Simulation summary

formula & system & theory & remark & result \\
\hline
H-terminated Si(111) (one H per surface Si atom) & etch step (*Si)3SiBr + Br2(g) → (*Si)2SiBr2 + *SiBr (Br2 breaking the Si-Si back bond), 1.15 nm² cell & r2SCAN+rVV10 & not checked against measurements & adsorption energy of the pre-reaction complex (negative if exothermic) -0.29 eV \\
OH-functionalized amorphous SiO2 at 4.1 OH/nm² & etch step (*O)3SiF + H2S(g) → (*O)2SiF(SH) + *OH (H2S breaking the Si-O back bond), at the Si that starts bonded to F at 1.58, O at 1.60, O at 1.61 and O at 1.63 Å, whose 1.63 Å bond breaks, 1.45 nm² cell & RPBE//r2SCAN+rVV10 & not checked against measurements; one patch of a glass that a learned potential made; one site of one small amorphous model; the reference surface relaxed to a lower form; the surface is metastable, as it has a lower form & adsorption energy of the pre-reaction complex (negative if exothermic) 0.09 eV; energy of reaction (infinitely separated reactants to product) -0.42 eV \\